We ran rev-vdW-DF2 on the dissociation of adsorbed TiI4 into adsorbed TiI3 and I on the Si-terminated C54-TiSi2(111) surface precovered with 3.7 N(CH3)2/nm² (A = 1.36 nm²) (remark: this method missed its lab check on clean surfaces' barriers; the surface itself rearranges; the layer rearranges into a higher form than its reference, and a lower one may exist; it binds differently on the clean surface; the clean surface's value is doubtful) and found that its transition-state energy relative to that on the clean surface, both referenced to the gas phase is 1.99 eV. When the reaction OH* → H* + O* on Ru/Si-terminated CsCl-type RuSi(110) precovered with 13.4 O per nm² (0.97 nm² surface supercell) is calculated with rev-vdW-DF2 (remark: this method missed its lab check on clean surfaces' barriers; the layer has a lower arrangement that the search missed; the barrier may be too high, as the path starts above the reactants' lowest state; the surface itself rearranges; counts from the reactant's rearranged layer; the top may be too high, as its layer is in a higher form than the reactant's; may include a further rebuilding of the surface), the transition-state energy relative to that on the clean surface, both referenced to the gas phase is 0.34 eV. We ran RPBE//rev-vdW-DF2 on the dissociation of adsorbed SiH$_{2}$I$_{2}$ into adsorbed SiH$_{2}$I and I on the Cl-covered, Si-terminated NbSi$_{2}$(10-12) surface (9.1 Cl nm⁻²) (1.53 nm² surface supercell) (remark: the layer has a lower arrangement that the search missed; the surface itself rearranges; counts from the reactant's rearranged layer; the top may be too high, as its layer is in a higher form than the reactant's; the search may have missed a lower arrangement of the layer; may include a further rebuilding of the surface; it binds differently on the clean surface) and found that its transition-state energy relative to that on the clean surface, both referenced to the gas phase is 4.61 eV. When the reaction Si2H6* → 2 SiH3* on Co/Si-terminated CoSi(100) precovered with 1.9 (EtCp) per nm² (1.56 nm² surface supercell) is calculated with optB88-vdW//rev-vdW-DF2 (remark: the same calculation in rev-vdW-DF2 missed its lab check on clean surfaces' barriers; the barrier may be too high, as the path starts above the reactants' lowest state; a lower path, on which other bonds change too, may exist; the clean surface's value is doubtful; the clean surface's cell may differ in width), the transition-state energy relative to that on the clean surface, both referenced to the gas phase is 0.59 eV. When the reaction Ni(iPr-amd)2* → Ni(iPr-amd)* + iPr-amd* on Ni/Si-terminated NiSi(111) precovered with 1.3 N(CH3)2 per nm² (1.54 nm² cell, iPr-amd: N,N'-diisopropylacetamidinate) is calculated with RPBE//rev-vdW-DF2 (remark: the surface itself rearranges; the layer rearranges into a higher form than its reference, and a lower one may exist; the clean surface was searched harder than the layer; DFT didn't follow the whole path; the clean surface's value is doubtful), the transition-state energy relative to that on the clean surface, both referenced to the gas phase is 1.27 eV. We ran r²SCAN+rVV10//rev-vdW-DF2 on Ru(acac)3* → Ru(acac)2* + acac* on O-precovered Ru(10-15) (5.9 O/nm²) (1.69 nm² cell, acac: acetylacetonate) (remark: the same calculation in rev-vdW-DF2 missed its lab check on clean surfaces' barriers; the layer rearranges into a higher form than its reference, and a lower one may exist; the search may have missed a lower arrangement of the layer; the clean surface was searched harder than the layer) and found that its transition-state energy relative to that on the clean surface, both referenced to the gas phase is 2.57 eV. When RhCl(CO)$_{2}$* → Rh(CO)$_{2}$* + Cl* on Al/Rh-terminated RhAl(110) with 3.0 preadsorbed CH$_{3}$CH(CH$_{2}$)CH$_{3}$ per nm² (1.01 nm² surface supercell) is calculated with r²SCAN+rVV10//rev-vdW-DF2 (remark: the same calculation in rev-vdW-DF2 missed its lab check on clean surfaces' barriers; the clean surface's value is doubtful), the transition-state energy relative to that on the clean surface, both referenced to the gas phase is 0.14 eV. When the reaction Ni(CH2CHCH2)(Cp)* → Ni(CH2CHCH)(Cp)* + H* on Ni-terminated δ-Ni2Si(100) (axes b < a < c) precovered with 5.7 CH3 per nm² (1.05 nm² cell) is calculated with rev-vdW-DF2 (remark: this method missed its lab check on clean surfaces' barriers; the layer rearranges into a higher form than its reference, and a lower one may exist; it binds differently on the clean surface), the transition-state energy relative to that on the clean surface, both referenced to the gas phase is 3.19 eV. We ran RPBE//rev-vdW-DF2 on the decomposition of surface-bound HCOOH to surface-bound HCOO and H on Mo(321) with 3.0 coadsorbed (CH$_{3}$)$_{3}$CN per nm² (1.67 nm² surface supercell) (remark: the layer has a lower arrangement that the search missed; counts from the reactant's rearranged layer; the search may have missed a lower arrangement of the layer; the clean surface's cell may differ in width) and found that its transition-state energy relative to that on the clean surface, both referenced to the gas phase is 0.84 eV. We ran optB88-vdW//rev-vdW-DF2 on the reaction Al(CH3)2Cl* → Al(CH3)Cl* + CH3* on Al-terminated θ-CuAl2(001) precovered with 1.1 iPr-amd per nm² (1.83 nm² cell, iPr-amd: N,N'-diisopropylacetamidinate) (remark: the same calculation in rev-vdW-DF2 missed its lab check on clean surfaces' barriers; the clean surface's cell may differ in width) and found that its transition-state energy relative to that on the clean surface, both referenced to the gas phase is 0.04 eV. When the reaction Ni(dmap)2* → Ni(dmap)* + dmap* on Al/Ni-terminated NiAl(110) precovered with 4.9 C2H5 per nm² (1.64 nm² cell, dmap: 1-dimethylamino-2-propoxide) is calculated with RPBE//rev-vdW-DF2 (remark: the layer rearranges into a higher form than its reference, and a lower one may exist; the clean surface was searched harder than the layer; the saddle is mainly another motion than the bond's breaking; it binds differently on the clean surface; DFT didn't follow the whole path; the clean surface's value is doubtful), the transition-state energy relative to that on the clean surface, both referenced to the gas phase is 2.25 eV. When the reaction Rh(EtCp)(cod)* → Rh(cod)* + (EtCp)* on Rh(111) precovered with 5.7 NH per nm² (1.57 nm² cell, cod: 1,5-cyclooctadiene) is calculated with RPBE//rev-vdW-DF2 (remark: the clean surface's value is doubtful; the saddle is mainly another motion than the bond's breaking; it binds differently on the clean surface), the transition-state energy relative to that on the clean surface, both referenced to the gas phase is 1.45 eV.